{"compound": "W(110)/GaS monolayer contact", "method": "r2SCAN+rVV10", "unrelaxed work of adhesion [J m⁻²]": 1.150, "out-of-plane spacing between the 2D layer and the electrode [Å]": 2.377, "contact work function [eV]": 5.042, "vacuum-level shift ΔE_vac upon sheet adsorption [eV]": -0.781}
{"compound": "monolayer SnS on Bi(01-12)", "method": "r2SCAN+rVV10", "unrelaxed work of adhesion [J m⁻²]": 0.413, "out-of-plane spacing between the 2D layer and the electrode [Å]": 3.211, "contact work function [eV]": 4.062, "vacuum-level shift ΔE_vac upon sheet adsorption [eV]": -0.003}
{"compound": "Td-MoTe₂/SnSe₂ monolayer contact", "method": "r2SCAN+rVV10", "unrelaxed work of adhesion [J m⁻²]": 0.247, "out-of-plane spacing between the 2D layer and the electrode [Å]": 3.448, "contact work function [eV]": 4.673, "vacuum-level shift ΔE_vac upon sheet adsorption [eV]": 0.573}
{"compound": "Cu(110)/PtSe₂ monolayer contact", "method": "r2SCAN+rVV10", "unrelaxed work of adhesion [J m⁻²]": 1.277, "out-of-plane spacing between the 2D layer and the electrode [Å]": 2.076, "contact work function [eV]": 4.517, "vacuum-level shift ΔE_vac upon sheet adsorption [eV]": 0.344}
{"compound": "Al(111)/HfS₂ monolayer contact", "method": "r2SCAN+rVV10", "unrelaxed work of adhesion [J m⁻²]": 0.508, "out-of-plane spacing between the 2D layer and the electrode [Å]": 2.832, "contact work function [eV]": 4.111, "vacuum-level shift ΔE_vac upon sheet adsorption [eV]": 0.981}
{"compound": "monolayer antimonene on Au(111)", "method": "r2SCAN+rVV10", "unrelaxed work of adhesion [J m⁻²]": 1.015, "out-of-plane spacing between the 2D layer and the electrode [Å]": 2.552, "contact work function [eV]": 5.189, "vacuum-level shift ΔE_vac upon sheet adsorption [eV]": -0.894}
{"compound": "monolayer SnO on TaS2", "method": "r2SCAN+rVV10", "unrelaxed work of adhesion [J m⁻²]": 0.259, "out-of-plane spacing between the 2D layer and the electrode [Å]": 3.436, "contact work function [eV]": 6.127, "vacuum-level shift ΔE_vac upon sheet adsorption [eV]": -0.686}
{"compound": "monolayer Sb2Te3 on Os(10-10)", "method": "r2SCAN+rVV10", "remark": "the sheet didn't stay whole", "unrelaxed work of adhesion [J m⁻²]": 3.547, "out-of-plane spacing between the 2D layer and the electrode [Å]": 2.007, "contact work function [eV]": 5.183, "vacuum-level shift ΔE_vac upon sheet adsorption [eV]": -0.536}